DFT results

orthorhombic Ti4Ta2MoWSi8 [Amm2, No. 38] by DFT-r2SCAN -> crystallographic density Dx 7.346 g/cc, average nearest-neighbor distance ⟨dNN⟩ 2.612 angstrom, lattice parameter a 8.106 angstrom, b-axis length 6.068 angstrom, unit cell dimension c 9.723 angstrom, average distance between Mo and its 12 nearest neighbours 2.762 angstrom
cubic Ba2TaSnO6 [Fm-3m, No. 225] by DFT-PBEsol -> crystallographic density Dx 7.460 g/cc, average nearest-neighbor distance ⟨dNN⟩ 2.210 angstrom, lattice parameter a 8.419 angstrom, average distance between Sn and its 6 nearest neighbours 2.220 angstrom, average distance between Ta and its 6 nearest neighbours 1.989 angstrom
cubic Na3LiI4 [Pm-3m, No. 221] by DFT-r2SCAN -> crystallographic density Dx 3.767 g/cc, average nearest-neighbor distance ⟨dNN⟩ 3.180 angstrom, lattice parameter a 6.360 angstrom, average distance between Na and its 6 nearest neighbours 3.180 angstrom, average distance between Li and its 6 nearest neighbours 3.180 angstrom
orthorhombic NaLaZr2O6 [Cmmm, No. 65] by DFT-PBE -> crystallographic density Dx 5.277 g/cc, average nearest-neighbor distance ⟨dNN⟩ 2.192 angstrom, lattice parameter a 8.114 angstrom, b-axis length 8.201 angstrom, unit cell dimension c 4.165 angstrom, average distance between Zr and its 6 nearest neighbours 2.094 angstrom
monoclinic Zn6TeS2Se3 [C2, No. 5] by DFT-PBEsol -> crystallographic density Dx 5.134 g/cc, average nearest-neighbor distance ⟨dNN⟩ 2.381 angstrom, lattice parameter a 12.55 angstrom, b-axis length 5.610 angstrom, unit cell dimension c 7.948 angstrom, cell angle beta (conventional cell) 108.4 deg
monoclinic CsK3Ag2SbBi [Pm, No. 6] by DFT-PBE -> crystallographic density Dx 4.311 g/cc, average nearest-neighbor distance ⟨dNN⟩ 3.229 angstrom, lattice parameter a 6.702 angstrom, b-axis length 6.562 angstrom, unit cell dimension c 7.227 angstrom, cell angle beta (conventional cell) 105.1 deg
rhombohedral In4Al4P4SbAs3 [R3m, No. 160] by DFT-PBE -> crystallographic density Dx 4.186 g/cc, average nearest-neighbor distance ⟨dNN⟩ 2.465 angstrom, lattice parameter a 8.361 angstrom, unit cell dimension c 20.40 angstrom, average distance between As and its 4 nearest neighbours 2.565 angstrom, average distance between Sb and its 4 nearest neighbours 2.674 angstrom
ferroelectric LiTaO3 [R3c, No. 161] by DFT-r2SCAN -> crystallographic density Dx 7.452 g/cc, average nearest-neighbor distance ⟨dNN⟩ 1.936 angstrom, lattice parameter a 5.137 angstrom, unit cell dimension c 13.80 angstrom, average distance between Ta and its 6 nearest neighbours 1.992 angstrom; vs experiment: density = 7.45 g/cm³ (3m, single crystal), a = 5.154, c = 13.781 Å (single crystal, 298 K, congruent composition)
trigonal NiFePdCo [P31m, No. 157] by DFT-PBE -> crystallographic density Dx 9.355 g/cc, average nearest-neighbor distance ⟨dNN⟩ 2.558 angstrom, lattice parameter a 4.528 angstrom, unit cell dimension c 8.394 angstrom, average distance between Fe and its 12 nearest neighbours 2.593 angstrom, average distance between Pd and its 12 nearest neighbours 2.606 angstrom
In6AlGaN8 [Cm] by DFT-r2SCAN -> crystallographic density Dx 6.504 g/cc, average nearest-neighbor distance ⟨dNN⟩ 2.022 angstrom, lattice parameter a 11.15 angstrom, b-axis length 6.890 angstrom, unit cell dimension c 8.152 angstrom, cell angle beta (conventional cell) 133.0 deg
monoclinic TiGe3O8 [P2, No. 3] by DFT-PBEsol -> crystallographic density Dx 5.745 g/cc, average nearest-neighbor distance ⟨dNN⟩ 1.873 angstrom, lattice parameter a 4.403 angstrom, b-axis length 5.369 angstrom, unit cell dimension c 4.816 angstrom, cell angle beta (conventional cell) 91.01 deg
In3AlGa2Zn3O12 [Cm] by DFT-PBEsol -> crystallographic density Dx 6.156 g/cc, average nearest-neighbor distance ⟨dNN⟩ 1.964 angstrom, lattice parameter a 5.713 angstrom, b-axis length 9.894 angstrom, unit cell dimension c 8.790 angstrom, cell angle beta (conventional cell) 102.5 deg
orthorhombic Al2GaP3 [Cmc21, No. 36] by DFT-PBE -> crystallographic density Dx 2.873 g/cc, average nearest-neighbor distance ⟨dNN⟩ 2.380 angstrom, lattice parameter a 11.65 angstrom, b-axis length 6.727 angstrom, unit cell dimension c 6.387 angstrom, average distance between Ga and its 4 nearest neighbours 2.388 angstrom
monoclinic InGa2Al3P6 [Cm, No. 8] by DFT-PBE -> crystallographic density Dx 3.326 g/cc, average nearest-neighbor distance ⟨dNN⟩ 2.393 angstrom, lattice parameter a 6.832 angstrom, b-axis length 11.84 angstrom, unit cell dimension c 6.824 angstrom, cell angle beta (conventional cell) 109.5 deg
cubic B4Sb3P [P-43m, No. 215] by DFT-PBEsol -> crystallographic density Dx 5.659 g/cc, average nearest-neighbor distance ⟨dNN⟩ 2.106 angstrom, lattice parameter a 5.052 angstrom, average distance between P and its 4 nearest neighbours 2.020 angstrom, average distance between Sb and its 4 nearest neighbours 2.249 angstrom
monoclinic WReS2Te2 [Pm, No. 6] by PBE+D3(BJ) -> crystallographic density Dx 9.218 g/cc, average nearest-neighbor distance ⟨dNN⟩ 2.498 angstrom, lattice parameter a 5.780 angstrom, b-axis length 3.310 angstrom, unit cell dimension c 12.98 angstrom, cell angle beta (conventional cell) 91.40 deg